ReAg2Cl6 (space group R-3), sheet, 2 layers by rev-vdW-DF2 → cleavage energy 0.28 J/m2
PbSnO₂ (space group No. 129), two-dimensional (2D) nanosheet, 2 layers by revPBE+D3(BJ) → cleavage energy 0.70 J/m2